First-principles data

C$_{7}$H$_{10}$CuF$_{6}$NS$_{2}$ [C2/c, #15] by r²SCAN+rVV10 → effective mass of electrons 8.20 m_0
CaMoF$_{5}$ [C2/c, #15] by r²SCAN+U → effective mass of electrons 1.40 m_0
TlNi(BO$_{3}$)$_{2}$ [R$\bar{3}$, #148] by r²SCAN+U → effective mass of electrons 1.60 m_0
La2MgZrO6 [R-3] by r2SCAN meta-GGA → effective mass of electrons 3.30 m_0
C$_{17}$H$_{12}$ClNO$_{5}$ [P$\bar{1}$, #2] by r²SCAN+rVV10 → effective mass of electrons 17.00 m_0
RbPu$_{4}$O$_{12}$ [C2/m, #12] by r2SCAN meta-GGA → effective mass of electrons 2.40 m_0
Ba$_{6}$Ti$_{2}$Nb$_{10}$Si$_{8}$O$_{51}$ [P1, #1] by r2SCAN meta-GGA → effective mass of electrons 5.00 m_0
Ra$_{3}$CoTa$_{2}$O$_{9}$ [P$\bar{3}$m1, #164] by r²SCAN+U → effective mass of electrons 1.70 m_0
Ca$_{2}$PbMgBr$_{8}$ [P2/m, #10] by r²SCAN+rVV10 → effective mass of electrons 0.85 m_0
CaZn(SO$_{4}$)$_{2}$ [P$\bar{3}$, #147] by r2SCAN meta-GGA → effective mass of electrons 0.55 m_0
TiSnO$_{4}$ [I$\bar{4}$m2, #119] by r2SCAN meta-GGA → effective mass of electrons 1.10 m_0
CsPb$_{2}$PuBr$_{8}$ [P2/m, #10] by r²SCAN+rVV10 → effective mass of electrons 11.00 m_0
arsenic pentasulfide (As$_{2}$S$_{5}$) [Fdd2, #43] by r²SCAN+rVV10 → effective mass of electrons 0.96 m_0
KHSe$_{3}$ [P$\bar{1}$, #2] by r²SCAN+rVV10 → effective mass of electrons 0.42 m_0
potassium tetrathiophosphate (K$_{3}$PS$_{4}$) [Pnma, #62] by r²SCAN+rVV10 → effective mass of electrons 2.30 m_0
LaCeSe$_{2}$F$_{2}$ [P4mm, #99] by r2SCAN meta-GGA → effective mass of electrons 0.59 m_0
Rb$_{3}$PtO$_{2}$ [Pnnm, #58] by r²SCAN+rVV10 → effective mass of electrons 19.00 m_0
Tl$_{3}$InF$_{6}$ [Fm$\bar{3}$m, #225] by r2SCAN meta-GGA → effective mass of electrons 0.72 m_0
LaInTeO$_{6}$ [P312, #149] by r2SCAN meta-GGA → effective mass of electrons 0.54 m_0
Na$_{4}$In$_{3}$GaO$_{8}$ [R$\bar{3}$m, #166] by r2SCAN meta-GGA → effective mass of electrons 0.31 m_0
Ag2CO3 [P21/m] by r2SCAN meta-GGA → effective mass of electrons 0.73 m_0
Na$_{2}$BaCoV$_{2}$O$_{8}$ [P$\bar{3}$, #147] by r²SCAN+U → effective mass of electrons 3.00 m_0
CsRb5ZnFeO5 [Cm] by r²SCAN+U → effective mass of electrons 0.47 m_0
Rb$_{2}$NiTiS$_{4}$ [P$\bar{1}$, #2] by r²SCAN+rVV10 → effective mass of electrons 29.00 m_0
Na2ZnGe2Se6 [I4/mcm] by r²SCAN+rVV10 → effective mass of electrons 0.46 m_0
SbP3Se9 [Cc] by r²SCAN+rVV10 → effective mass of electrons 1.30 m_0
Sr2Ti6O11N2 [Cm] by r2SCAN meta-GGA → effective mass of electrons 2.20 m_0
Ba$_{8}$RhP$_{3}$Br$_{4}$ [R$\bar{3}$m, #166] by r²SCAN+rVV10 → effective mass of electrons 1.00 m_0
Hg$_{2}$SiTe$_{4}$ [I$\bar{4}$, #82] by r²SCAN+rVV10 → effective mass of electrons 0.14 m_0
Na$_{2}$TbScSe$_{4}$ [P2/m, #10] by r2SCAN meta-GGA → effective mass of electrons 0.74 m_0
RbPbPS4 [Pnma] by r²SCAN+rVV10 → effective mass of electrons 0.81 m_0
LiInSn$_{2}$Br$_{6}$ [R3, #146] by r²SCAN+rVV10 → effective mass of electrons 0.70 m_0